Computed values

Compound & Symmetry & Functional & Remark & Ionic contribution to the Pockels coefficient r$_{33}$ [pm/V] \\
\hline
SiNF & Pmn2$_1$ & r2SCAN and r2SCAN+rVV10 & signs depend on the cell's orientation & -0.27 \\